DFT results

* amorphous indium gallium oxide with an atomic In:Ga ratio of 2:1, O atom (bonded to 1 In and 2 Ga; 3.97 Å from the defect) at interstitial H (charge -1; as a hydroxyl; nearest metals In at 2.4 Å, In at 2.5 Å, In at 2.5 Å, In at 2.6 Å and Ga at 3.0 Å): r2SCAN (remark: such values missed their lab check; a learned potential made the glass; metals trap two of the electrons, and in HSE06 such forms are almost never as stable as charge +1; includes a lasting rearrangement of the glass) quadrupole coupling C_Q of ¹⁷O 3.93 MHz, field-gradient asymmetry η 0.47
* amorphous In-Ga-Zn oxide (In:Ga:Zn = 5:1:3), O atom (bonded to 4 In; to 3 In without the defect; 3.42 Å from the defect) at an O vacancy holding one H (charge -1; as H on metal; the missing O was bonded to 4 In; nearest metals In at 1.7 Å, In at 1.8 Å, In at 2.2 Å, In at 2.4 Å and Zn at 3.2 Å): LAK on r2SCAN geometries (remark: such values missed their lab check; a learned potential made the glass; it may ionize in a larger cell; metals trap two of the electrons, and in HSE06 such forms are almost never as stable as charge +1) quadrupole coupling C_Q of ¹⁷O 2.88 MHz
* a-In–Ga–Zn–O with cation ratio In:Ga:Zn = 3:1:1, O atom (bonded to 1 In and 2 Zn; 3.73 Å from the defect) at interstitial H (charge +1; as a hydroxyl; nearest metals Zn at 2.4 Å, Zn at 2.4 Å, In at 2.7 Å, In at 2.9 Å and Ga at 3.0 Å): r2SCAN (remark: such values missed their lab check; a learned potential made the glass) quadrupole coupling C_Q of ¹⁷O 5.39 MHz, field-gradient asymmetry η 0.66
* amorphous indium zinc oxide with an atomic In:Zn ratio of 5:1, O atom (bonded to 3 In at 2.10 to 2.12 Å), pristine structure from quench run 6: HSE06 on r2SCAN geometries (remark: such values missed their lab check; a learned potential made the glass) quadrupole coupling C_Q of ¹⁷O 5.16 MHz
* a-In–Ga–Zn–O with cation ratio In:Ga:Zn = 1:1:4, O atom (bonded to 1 In, 2 Ga and 1 Zn; 3.87 Å from the defect) at interstitial H (charge -1; as a hydroxyl; nearest metals Zn at 2.4 Å, Ga at 2.6 Å, Zn at 2.6 Å, Ga at 2.7 Å and Zn at 2.8 Å): r2SCAN (remark: such values missed their lab check; a learned potential made the glass; the structure isn't a minimum in HSE06; it may ionize in a larger cell; metals trap two of the electrons, and in HSE06 such forms are almost never as stable as charge +1; includes a lasting rearrangement of the glass) quadrupole coupling C_Q of ¹⁷O -0.96 MHz, field-gradient asymmetry η 0.56
* a-In–Ga–Zn–O with cation ratio In:Ga:Zn = 3:2:1, O atom (bonded to 2 In and 1 Ga; to 2 In, 1 Ga and 1 Zn without the defect; 3.51 Å from the defect) at interstitial H (charge +1; as a hydroxyl; nearest metals Zn at 2.4 Å, Ga at 2.5 Å, Zn at 2.5 Å, In at 2.9 Å and In at 3.1 Å): LAK on r2SCAN geometries (remark: such values missed their lab check; a learned potential made the glass) quadrupole coupling C_Q of ¹⁷O 3.78 MHz
* amorphous Ga-Zn oxide (Ga:Zn = 1:1), O atom (bonded to 1 Ga and 3 Zn; 3.68 Å from the defect) at an O vacancy with one H 2.2 Å away (charge -1; as H on metal; the missing O was bonded to 1 Ga and 3 Zn; the metals nearest to the vacant site are Ga at 1.5 Å, Zn at 1.7 Å, Zn at 1.8 Å, Zn at 2.0 Å and Ga at 3.3 Å): LAK on r2SCAN geometries (remark: such values missed their lab check; a learned potential made the glass; metals trap two of the electrons) quadrupole coupling C_Q of ¹⁷O 1.71 MHz
* amorphous indium zinc oxide with an atomic In:Zn ratio of 1:2, O atom (bonded to 2 In and 2 Zn at 1.95 to 2.29 Å), pristine structure from quench run 6: HSE06 on r2SCAN geometries (remark: such values missed their lab check; a learned potential made the glass) quadrupole coupling C_Q of ¹⁷O -1.87 MHz